{"compound": "zinc-blende GaSb", "space_group": "F-43m", "system": "(110) surface, 13.0 Å film", "measured": "ionisation energy = 4.76 eV (single crystal, (110) face, photoelectric threshold)", "method": "DFT (PBE)", "ionisation energy [eV]": 4.3}
{"compound": "reidite (zirconium silicate)", "space_group": "I41/a", "system": "(101) surface plane, 12.9 Å film", "method": "DFT (PBEsol)", "ionisation energy [eV]": 5.9}
{"compound": "InP", "system": "(110) film, about 8 Å thick, with Sb for the outermost P", "method": "PBE+D4", "ionisation energy [eV]": 4.2}
{"compound": "Al2O3", "system": "(100) film, about 12 Å thick, with Ga for the outermost Al", "method": "AM05", "ionisation energy [eV]": 7.1}